Calculated properties

PBE gives a two-dimensional crystal of phosphorus (in-plane strain: +0.8%, biaxial) a CBM depth below vacuum of 4.1 eV. HSE06@PBE gives a two-dimensional crystal of indium monosulfide a CBM depth below vacuum of 4.4 eV. PBEsol predicts that a two-dimensional crystal of BiSbSe2Te (in-plane strain: +2%, biaxial) has a CBM depth below vacuum of 5.0 eV. PBE+D3(BJ) gives a sheet of MgI2 a CBM depth below vacuum of 2.6 eV. LDA gives a two-dimensional crystal of zirconium disulfide a CBM depth below vacuum of 5.5 eV. LDA gives a sheet of ZnO a CBM depth below vacuum of 3.7 eV. HSE06@PBE predicts that a two-dimensional crystal of WSeTe (uniaxial strain εxx = +0.5%, x ∥ shortest lattice vector) has a CBM depth below vacuum of 3.1 eV. LDA gives a sheet of SnSiS2Se2 (+6% biaxial strain in its plane) (remark: doubtful) a CBM depth below vacuum of 6.4 eV. LDA predicts that a two-dimensional crystal of lead selenide (uniaxial ΔL/L0 = -0.5% along the in-plane direction orthogonal to a shortest lattice vector) has a CBM depth below vacuum of 3.5 eV. PBE predicts that a two-dimensional crystal of GST124 (in-plane strain: +0.75%, biaxial) (remark: doubtful) has a CBM depth below vacuum of 4.4 eV. PBEsol predicts that a two-dimensional crystal of Sc2SeTe2 (remark: doubtful) has a CBM depth below vacuum of 4.7 eV. r2SCAN+SOC gives a two-dimensional crystal of ordered In0.5Ga0.5Te (remark: doubtful) a CBM depth below vacuum of 3.8 eV. PBEsol predicts that a two-dimensional crystal of Bi3SbTe6 has a CBM depth below vacuum of 4.4 eV. HSE06@PBE gives a two-dimensional crystal of GeBi2Te4 a CBM depth below vacuum of 3.9 eV. PBEsol+D3 predicts that a two-dimensional crystal of bismuth chloride (in-plane strain: -2.4%, biaxial) has a CBM depth below vacuum of 4.2 eV. WC gives a two-dimensional crystal of lead(II) chloride (in-plane strain: +1.5%, biaxial) a CBM depth below vacuum of 4.3 eV.